DFT results

* orthorhombic BaCu₄Se₃ in Cmcm, no. 63: r²SCAN, harmonic lowest zone-center optical phonon frequency from r2SCAN (imaginary modes shown as negative) 26 cm⁻¹, largest vibrational wavenumber at the Brillouin-zone centre (r2SCAN, LO shift omitted) 224 cm⁻¹, lowest cell-doubling phonon frequency (r2SCAN, negative if imaginary) 19 cm⁻¹, largest-magnitude imaginary frequency in the r2SCAN phonon spectrum (shown as negative, 0 if none) 0 cm⁻¹, highest r2SCAN phonon frequency 230 cm⁻¹, mode-averaged phonon frequency ω_avg from the r2SCAN meta-GGA 115 cm⁻¹
* cubic Lu₁₅Co₁₆Ni₁₇ in F4̄3m, no. 216: r²SCAN, harmonic lowest zone-center optical phonon frequency from r2SCAN (imaginary modes shown as negative) 30 cm⁻¹, largest vibrational wavenumber at the Brillouin-zone centre (r2SCAN, LO shift omitted) 289 cm⁻¹, lowest cell-doubling phonon frequency (r2SCAN, negative if imaginary) 6 cm⁻¹, largest-magnitude imaginary frequency in the r2SCAN phonon spectrum (shown as negative, 0 if none) 0 cm⁻¹, highest r2SCAN phonon frequency 289 cm⁻¹, mode-averaged phonon frequency ω_avg from the r2SCAN meta-GGA 156 cm⁻¹
* trigonal Nd₈Al₃N₆ in P3̄m1, no. 164: r²SCAN, harmonic lowest zone-center optical phonon frequency from r2SCAN (imaginary modes shown as negative) 65 cm⁻¹, largest vibrational wavenumber at the Brillouin-zone centre (r2SCAN, LO shift omitted) 470 cm⁻¹, lowest cell-doubling phonon frequency (r2SCAN, negative if imaginary) 30 cm⁻¹, largest-magnitude imaginary frequency in the r2SCAN phonon spectrum (shown as negative, 0 if none) 0 cm⁻¹, highest r2SCAN phonon frequency 470 cm⁻¹, mode-averaged phonon frequency ω_avg from the r2SCAN meta-GGA 224 cm⁻¹
* tetragonal ZrTa₂ in I4/mmm, no. 139: r²SCAN, harmonic lowest zone-center optical phonon frequency from r2SCAN (imaginary modes shown as negative) 40 cm⁻¹, largest vibrational wavenumber at the Brillouin-zone centre (r2SCAN, LO shift omitted) 172 cm⁻¹, lowest cell-doubling phonon frequency (r2SCAN, negative if imaginary) 19 cm⁻¹, largest-magnitude imaginary frequency in the r2SCAN phonon spectrum (shown as negative, 0 if none) 0 cm⁻¹, highest r2SCAN phonon frequency 172 cm⁻¹, mode-averaged phonon frequency ω_avg from the r2SCAN meta-GGA 115 cm⁻¹
* tetragonal Y₃O₃TeI in P4/nmm, no. 129: r²SCAN+rVV10, harmonic lowest zone-center optical phonon frequency from r2SCAN (imaginary modes shown as negative) 23 cm⁻¹, largest vibrational wavenumber at the Brillouin-zone centre (r2SCAN, LO shift omitted) 572 cm⁻¹, lowest cell-doubling phonon frequency (r2SCAN, negative if imaginary) -30 cm⁻¹, largest-magnitude imaginary frequency in the r2SCAN phonon spectrum (shown as negative, 0 if none) -30 cm⁻¹, highest r2SCAN phonon frequency 598 cm⁻¹
* rhombohedral HgMo₂Te₄ in R3̄m, no. 166: r²SCAN+rVV10, harmonic lowest zone-center optical phonon frequency from r2SCAN (imaginary modes shown as negative) 16 cm⁻¹, largest vibrational wavenumber at the Brillouin-zone centre (r2SCAN, LO shift omitted) 292 cm⁻¹, lowest cell-doubling phonon frequency (r2SCAN, negative if imaginary) 9 cm⁻¹, largest-magnitude imaginary frequency in the r2SCAN phonon spectrum (shown as negative, 0 if none) 0 cm⁻¹, highest r2SCAN phonon frequency 292 cm⁻¹, mode-averaged phonon frequency ω_avg from the r2SCAN meta-GGA 141 cm⁻¹
* rhombohedral Ni₅Ta₃O₁₂ in R3c, no. 161: r²SCAN, harmonic lowest zone-center optical phonon frequency from r2SCAN (imaginary modes shown as negative) 73 cm⁻¹, largest vibrational wavenumber at the Brillouin-zone centre (r2SCAN, LO shift omitted) 798 cm⁻¹, lowest cell-doubling phonon frequency (r2SCAN, negative if imaginary) 56 cm⁻¹, largest-magnitude imaginary frequency in the r2SCAN phonon spectrum (shown as negative, 0 if none) 0 cm⁻¹, highest r2SCAN phonon frequency 798 cm⁻¹, mode-averaged phonon frequency ω_avg from the r2SCAN meta-GGA 327 cm⁻¹
* cubic IrSi₂ in Fm3̄m, no. 225: r²SCAN, harmonic lowest zone-center optical phonon frequency from r2SCAN (imaginary modes shown as negative) 267 cm⁻¹, largest vibrational wavenumber at the Brillouin-zone centre (r2SCAN, LO shift omitted) 307 cm⁻¹, lowest cell-doubling phonon frequency (r2SCAN, negative if imaginary) 55 cm⁻¹, largest-magnitude imaginary frequency in the r2SCAN phonon spectrum (shown as negative, 0 if none) 0 cm⁻¹, highest r2SCAN phonon frequency 373 cm⁻¹, mode-averaged phonon frequency ω_avg from the r2SCAN meta-GGA 236 cm⁻¹
* Ba5MgSc2Mo2O15 in R-3m: r²SCAN, harmonic lowest zone-center optical phonon frequency from r2SCAN (imaginary modes shown as negative) 78 cm⁻¹, largest vibrational wavenumber at the Brillouin-zone centre (r2SCAN, LO shift omitted) 789 cm⁻¹, lowest cell-doubling phonon frequency (r2SCAN, negative if imaginary) 45 cm⁻¹, largest-magnitude imaginary frequency in the r2SCAN phonon spectrum (shown as negative, 0 if none) 0 cm⁻¹, highest r2SCAN phonon frequency 790 cm⁻¹, mode-averaged phonon frequency ω_avg from the r2SCAN meta-GGA 311 cm⁻¹
* Sc16SnSi15O56 in R-3m: r²SCAN, harmonic lowest zone-center optical phonon frequency from r2SCAN (imaginary modes shown as negative) -82 cm⁻¹, largest vibrational wavenumber at the Brillouin-zone centre (r2SCAN, LO shift omitted) 947 cm⁻¹, lowest cell-doubling phonon frequency (r2SCAN, negative if imaginary) -88 cm⁻¹, largest-magnitude imaginary frequency in the r2SCAN phonon spectrum (shown as negative, 0 if none) -88 cm⁻¹, highest r2SCAN phonon frequency 959 cm⁻¹
* Li13W15N28 in P-3: r²SCAN, harmonic lowest zone-center optical phonon frequency from r2SCAN (imaginary modes shown as negative) 61 cm⁻¹, largest vibrational wavenumber at the Brillouin-zone centre (r2SCAN, LO shift omitted) 788 cm⁻¹, lowest cell-doubling phonon frequency (r2SCAN, negative if imaginary) 30 cm⁻¹, largest-magnitude imaginary frequency in the r2SCAN phonon spectrum (shown as negative, 0 if none) 0 cm⁻¹, highest r2SCAN phonon frequency 788 cm⁻¹, mode-averaged phonon frequency ω_avg from the r2SCAN meta-GGA 403 cm⁻¹
* trigonal LiThSnP₃ in P3̄m1, no. 164: r²SCAN+rVV10, harmonic lowest zone-center optical phonon frequency from r2SCAN (imaginary modes shown as negative) 28 cm⁻¹, largest vibrational wavenumber at the Brillouin-zone centre (r2SCAN, LO shift omitted) 420 cm⁻¹, lowest cell-doubling phonon frequency (r2SCAN, negative if imaginary) 11 cm⁻¹, largest-magnitude imaginary frequency in the r2SCAN phonon spectrum (shown as negative, 0 if none) 0 cm⁻¹, highest r2SCAN phonon frequency 436 cm⁻¹, mode-averaged phonon frequency ω_avg from the r2SCAN meta-GGA 214 cm⁻¹